Computed values

HISS predicts that a sheet of SnPtS2Se2 (Cm) (1 layer) has a calculated direct band gap of 2.484 eV. HISS+SOC gives a (001) slab of LiCdBO3 (lithium cadmium borate) (P-1) (11.0 Å thin film) a calculated direct band gap of 5.528 eV.